DFT results

Compound & Symmetry & Case & Method & Remark & Result \\
\hline
cadmium sulphide (CdS) & F-43m, No. 216 & [111] tensile deformation with full transverse and shear relaxation & r2SCAN meta-GGA & - & volume change at 1% tensile strain 0.3 %; volume change at 2.5% tensile strain 0.9 %; volume change at 5% tensile strain 1.8 %; volume change at 7.5% tensile strain 2.8 %; volume change at 10% tensile strain 3.9 %; volume change at 12.5% tensile strain 5.3 % \\
ruthenium metal (Ru) & P63/mmc, No. 194 & ordered alloy formed by replacing 1 out of every 16 Ru atoms with Sb, neutral Ru15Sb supercell, space group P-6m2, uniaxial tension along [0001], all other stress components relaxed & r2SCAN meta-GGA & run without spin, though a magnetic state lies lower at the highest stress & volume change at 1% tensile strain 0.5 %; volume change at 2.5% tensile strain 1.3 %; volume change at 5% tensile strain 2.8 %; volume change at 7.5% tensile strain 4.4 %; volume change at 8.8% tensile strain 5.2 %; volume change at 10% tensile strain 6.0 % \\
trimolybdenum silicide (Mo3Si) & Pm-3n, No. 223 & structure type Cr3Si, tensile axis ∥ [100], other σij = 0 & r2SCAN meta-GGA & past the first instability in r2SCAN & volume change at 20% tensile strain 11.4 %; volume change at 22.5% tensile strain 12.9 %; volume change at 25% tensile strain 14.5 %; volume change at 27.5% tensile strain 15.9 %; volume change at 30% tensile strain 17.5 %; volume change at 32.5% tensile strain 19.1 % \\
aluminum arsenide (AlAs) & F-43m, No. 216 & shear plane (001), shear direction [110], remaining stresses zero & r2SCAN meta-GGA & - & ΔV/V0 at shear strain γ = 1.4% 0.0 %; ΔV/V0 at shear strain γ = 3.5% 0.0 %; ΔV/V0 at shear strain γ = 7% 0.0 %; ΔV/V0 at shear strain γ = 10.5% 0.0 %; ΔV/V0 at shear strain γ = 14% 0.0 %; ΔV/V0 at shear strain γ = 17.5% -0.1 % \\
indium(III) arsenide (InAs) & F-43m, No. 216 & pulled along [111] under a steady isostatic pressure of 4 GPa, otherwise free to deform, stress and strain zeroed after pressurization & r2SCAN meta-GGA & - & volume change at 25% tensile strain 17.1 % \\
tungsten (W) & Im-3m, No. 229 & ordered alloy formed by replacing 1 out of every 16 W atoms with Be, neutral W15Be supercell, space group Pm-3m, uniaxial tension along [100], transverse stresses relaxed & r2SCAN meta-GGA & - & volume change at 15% tensile strain 4.3 %; volume change at 17.5% tensile strain 4.3 % \\
RuO2 & P42/mnm & rutile-type structure, in tension along [001], other stresses relaxed & r2SCAN meta-GGA & past the first instability in r2SCAN & volume change at 15% tensile strain 7.0 %; volume change at 17.5% tensile strain 8.8 %; volume change at 20% tensile strain 10.5 %; volume change at 21.2% tensile strain 11.3 %; volume change at 22.5% tensile strain 12.3 %; volume change at 23.8% tensile strain 13.0 % \\
molybdenum (Mo) & Im-3m, No. 229 & ordered alloy formed by replacing 1 out of every 16 Mo atoms with Cr, neutral Mo15Cr supercell, space group Pm-3m, uniaxial tension along [100], transverse stresses relaxed & r2SCAN meta-GGA & run without spin, though a magnetic state lies lower at the highest stress & volume change at 12.5% tensile strain 5.2 %; volume change at 13.8% tensile strain 5.3 %; volume change at 15% tensile strain 5.3 % \\